MgTa2N4 (space group P41212) by r2SCAN → ρ_calc 8.60 g/cc, energy relative to competing phases 29 meV/atom, crystal binding energy relative to isolated atoms 6.52 eV atom⁻¹
tetragonal CrTi3C (space group P4/mmm) by r2SCAN → average volume per atom 14 Å3/atom
triclinic HfPdBi2O6 (space group P1) by r2SCAN+rVV10 → ΔE_f -1.9 eV atom⁻¹
tetragonal AlAu (space group I41/amd) by r2SCAN → filled d-band upper edge position -3.80 eV
monoclinic Gd2La6O11 (space group Pm) by r2SCAN → B_0 108 GPa
ScAl3O6 (space group Pna21) by r2SCAN → average volume per atom 10 Å3/atom
monoclinic Be2MgH6 (space group C2/c) by r2SCAN → first-step weight loss due to H2 release 8.33 %
monoclinic Co7Ge (space group C2/m), double counting: fixed, bands: pbesol, kelvin: 600 by PBEsol+DMFT at 600 K with a fixed double counting → spectral weight on magnetic ions normalised to the total at the poorer edge of the DMFT energy gap, assigned 0 if there is no gap or a broad band sets it 0.00 %